First-principles data

PBEsol ΔSCF on r²SCAN+rVV10 geometries gives a surface Mg atom (bonded to 5 O, and to I of the adsorbate; level with the adsorbate-free surface's top heavy atom; one of 2 alike) beside intact adsorbed SiH2I2 on pristine MgO(100) (coverage 0.71 per nm²) (remark: its lab check passed, but had no case like this) a magnesium 2p3/2 core-electron binding energy shift (ΔCEBE) from the same level in the substrate of 0.68 eV.